Calculated properties

At the r²SCAN level, a sheet of SnO (remark: doubtful) shows a hole effective mass (harmonic mean over directions) of 4.741 m_0.
According to PW91, ordered BaZr0.5Ti0.5O3 (space group P4/mmm) (under 6 GPa) (remark: doubtful) has a hole effective mass (harmonic mean over directions) of 1.189 m_0.
At the GFN1-xTB (tight binding) level, HfSi5N8 (space group Pm) shows a hole effective mass (harmonic mean over directions) of 2.495 m_0.
At the PBE+D3(BJ) level, ordered Ga0.625Al0.375Te (space group P3m1) shows a hole effective mass (harmonic mean over directions) of 0.217 m_0.
At the PBEsol level, SnO2 (space group C2) (+1% biaxial strain parallel to (001)) (remark: doubtful) shows a hole effective mass (harmonic mean over directions) of 6.223 m_0.
At the LDA level, TiMg2GeO6 (space group R3) (-3% biaxial strain parallel to (0001)) (remark: doubtful: the differences between the cells may be largely numerical noise or rounding) shows a hole effective mass (harmonic mean over directions) of 1.253 m_0.
At the PBEsol level, TiSiN2O (space group Cc) (remark: doubtful) shows a hole effective mass (harmonic mean over directions) of 2.115 m_0.
At the rev-vdW-DF2 level, SnTiS4 (space group P-3m1) shows a hole effective mass (harmonic mean over directions) of 0.755 m_0.